DFT results

r2SCAN+U+rVV10 gives Tl2AgCuCl6 (I4/mmm, no. 139) a Tl-site Vzz of 0.89 ×10²¹ V/m², a Tl-site field-gradient asymmetry parameter of 0.38, an Ag-site Vzz of 2.06 ×10²¹ V/m², an Ag-site field-gradient asymmetry parameter of 0.11, a Cu-site Vzz of -7.85 ×10²¹ V/m² and a Cu-site field-gradient asymmetry parameter of 0.16. DFT (r2SCAN) gives Fe10GaAl5 (I422) an enthalpy of formation of -0.09 eV/atom. r2SCAN+U gives ScV(PO4)2 (C2/m, no. 12) a mean atomic volume of 11.2 Å^3/atom. DFT (r2SCAN) gives YPt2Sn (P63/mmc, no. 194) an energy width ΔE of the hyperbolic window of 0.00 eV and an average interband dielectric loss factor ε″ over the 800–2500 nm band of 27. r2SCAN+rVV10 gives AgSe6Br2 (P-1, no. 2) a dNN(Se–Se) of 2.36 Å, a shortest Ag–Se distance of 2.61 Å and a shortest Ag–Br distance of 2.65 Å. r2SCAN+rVV10 gives Na2PbHgCl6 (R3, no. 146) an ab-plane hole mass of 2.2 m_e and a c-axis hole effective mass of 1.5 m_e. DFT (r2SCAN) predicts that NpPd5Al2 (I4/mmm, no. 139) has a product of resistivity and electron mean free path along the least favourable axis of 41.0 ×10⁻¹⁶ Ω m². DFT (r2SCAN) predicts that RhInGa2 (Cmcm) has a product of resistivity and electron mean free path along the least favourable axis of 25.7 ×10⁻¹⁶ Ω m². r2SCAN+U gives LuWO4 (I41/a, no. 88) an effective mass of electrons of 6.20 m_e. DFT (r2SCAN) gives Sr2CuSn3 (Fmmm, no. 69) a mean atomic volume of 29.7 Å^3/atom. DFT (r2SCAN) predicts that BiCuSCl2 (Cmcm, no. 63) has a me*[100] of 0.22 m_e, an electron effective mass me* along the c direction of 0.47 m_e and a me* along b of 5.7 m_e. DFT (r2SCAN) gives CaIrGe3 (I4mm, no. 107) an energy width ΔE of the hyperbolic window of 0.00 eV and an average interband dielectric loss factor ε″ over the 800–2500 nm band of 39.